First-principles data

Compound	Space group	Case	Functional	Remark	Result
gaseous Al(NEtMe)2	-	name: bis(ethylmethylamido)aluminium	ωB97M-V without VV10//ωB97X-D3(BJ)	not checked against measurements	mean electronic polarisability at zero frequency 19.5 Å³
cubic CdTe	F4̄3m, No. 216	perfect dislocation of 60° character, Burgers vector 1/2⟨110⟩, line along ⟨110⟩, glide plane (111), core structure: glide set, with a 5/7 ring and a single period, dipole array with cores 22 Å apart	dielectric-dependent r²SCAN hybrid on r²SCAN geometries	not checked against measurements	total dislocation energy per unit length, core plus elastic, averaged over the Cd and Te cores 0.601 eV/Å
monoclinic Ca₅Pd₂	C2/c, No. 15	r²SCAN geometry, b < c < a setting	PBEsol + Boltzmann transport with a constant mean free path	the same calculation in r2SCAN missed its lab check	low-field ordinary Hall constant at 295 K, averaged over field directions (positive if hole-like) -2.76 ×10⁻¹⁰ m³/C
bilayer ZrSe₂ in antiparallel alignment as it slides from the AbC AcB to the AbC BaC configuration	-	site letters run upward through the stack, cations lowercase and anions uppercase	r²SCAN+rVV10	-	lattice constant a (taken from the isolated layer and kept fixed) 3.791 Å
Cu7Cd4As	Pnnm	r2SCAN structure, axes c < a < b	HSE06 + Boltzmann transport with a constant relaxation time	the same calculation in r2SCAN missed its lab check on Hall coefficients for a constant mean free path; a component's sign depends on the scattering that is assumed	ordinary low-field Hall coefficient RH for B ∥ a at 295 K (negative for electrons) 0.416 ×10⁻¹⁰ m³/C; ordinary low-field Hall coefficient RH for B ∥ b at 295 K (negative for electrons) -0.117 ×10⁻¹⁰ m³/C; initial slope dρ_H/dB of the ordinary Hall resistivity at 295 K for B ∥ c (negative if electron-like) -0.702 ×10⁻¹⁰ m³/C; low-field ordinary Hall constant at 295 K, averaged over field directions (positive if hole-like) -0.134 ×10⁻¹⁰ m³/C
polar o-ZrO₂ with 6.25% of the cations replaced by La and 1.56% of the O sites left vacant as compensation	-	(001) film with εxx = εyy = 0% in the film plane, one quasirandom Zr₃₀La₂O₆₃ supercell, monodomain, index 1 for the long axis, index 3 for the polarization direction relative to fluorite	r²SCAN	not checked against measurements	e33 -1.48 C m⁻²; e31 -1.91 C m⁻²; e32 -1.89 C m⁻²; e15 -0.38 C m⁻²; e24 0.67 C m⁻²
magnesium ad-atom on a free-standing single sheet of hexagonal BN	-	-	HSE06	lacks dispersion, which matters here; not checked against measurements	formation enthalpy of the neutral defect relative to hcp Mg 1.50 eV
an isolated pair of neutral Mn and Nb atoms	-	lowest electronic state found, spin-unrestricted	scalar-relativistic ωB97M-V	unlike r2SCAN's	2M_S at R = 0.4 Å 0.00
amorphous In-Ga-Zn oxide (In:Ga:Zn = 2:1:1)	-	In atom (bonded to 5 O and 1 H; to 6 O without the defect; 2.18 Å from the defect) at an O vacancy holding one H (charge +1; as H on metal; the missing O was bonded to 3 In and 1 Zn; nearest metals In at 1.9 Å, In at 2.2 Å, In at 2.3 Å, Ga at 3.5 Å and Zn at 3.5 Å)	HSE06 on r²SCAN geometries	such values missed their lab check, which had only other elements; a learned potential made the glass; includes a lasting rearrangement of the glass	¹¹⁵In NQCC (C_Q) 123 MHz
La-doped monoclinic ZrO₂ (P21/c) with La on 6.25% of cation sites and charge-compensating vacancies on 1.56% of O sites	-	relaxed lattice parameters and positions (zero stress), one Zr₃₀La₂O₆₃ SQS, no configurational averaging	r²SCAN+rVV10	not checked against measurements	shortest edge length of the pseudo-cubic unit cell 5.148 Å; intermediate axis length of the pseudocubic unit cell 5.271 Å; long-axis lattice parameter of the pseudocubic cell 5.297 Å
electron-attachment-induced cleavage of vapor-phase IrHCl₂ into neutral IrHCl and the atomic chlorine anion	-	-	r²SCAN-D4//ωB97X-D3(BJ)	not checked against measurements	reaction threshold energy from thermochemistry at 0 K 0.55 eV
gas-phase reaction GaMeF2 → GaF2 + Me	-	-	PBE0-D3(BJ)	not checked against measurements	bond-breaking enthalpy at 298 K 317.2 kJ mol⁻¹; reaction entropy at 298 K and 1 bar 147 J/(mol K)
a-Si₃N₄ with an areal density of 4.3 per nm² for NH₂ and 4.3 per nm² for NH	-	tetrakis(ethylmethylamido)hafnium adsorbed on a full inhibitor layer of acetylacetone (enol) (bound by Hacac + NH2* → C5H7O2* + NH3; 3.4 per nm²), less one molecule per cell,, 1.16 nm² surface unit cell	transition-state theory on r²SCAN+rVV10	not checked against measurements; crowded by its periodic images; one patch of a glass that a learned potential made; the slab has a lower form; with estimated vibrations	Arrhenius desorption activation energy of the intact molecule at 250 °C 1.13 eV; base-10 logarithm of the Arrhenius A factor for non-dissociative desorption in s⁻¹ at 250 °C 21.9; log10 of the rate constant for non-dissociative desorption in s⁻¹ at 150 °C 8.5; log10 of the rate constant for non-dissociative desorption in s⁻¹ at 250 °C 11.0; log10 of the rate constant for non-dissociative desorption in s⁻¹ at 350 °C 12.8
single gas-phase pair of neutral Li and Ca atoms	-	pair energy minus the sum of the isolated-atom energies, lowest state found	scalar-relativistic ωB97M-V	not checked against measurements	E_int at R = 0.7 Å 80.02 eV; E_int at R = 0.8 Å 54.92 eV; E_int at R = 0.9 Å 37.63 eV; E_int at R = 1 Å 25.72 eV; E_int at R = 1.1 Å 17.72 eV; E_int at R = 1.2 Å 12.46 eV
hydroxylated m-HfO₂(1̄11) slab with 2.3 singly coordinated and 2.3 bridge-bonded OH groups per nm² of surface	-	C atom (bonded to O and Mo, and to O of the surface) of intact adsorbed Mo(CO)6, coverage = 0.76/nm2	HSE06 ΔSCF on r²SCAN+rVV10 geometries	not checked against measurements; a bond of the surface opens; less sure, as electrons probably drifted into a level that the hole pulls down	core-level C 1s binding-energy shift (relative to C bonded to O and Mo in gaseous hexacarbonylmolybdenum) -1.29 eV
Al(N(CH₃)₂)2Cl surface species on the (Al,Sc)-terminated Al₃Sc(111) facet	-	-	detailed balance with unit sticking on rev-vdW-DF2	this method missed its lab check on binding energies	log10 k_des (s⁻¹) at 200 °C -2.5; log10 k_des (s⁻¹) at 300 °C 1.3; log10 k_des (s⁻¹) at 400 °C 3.9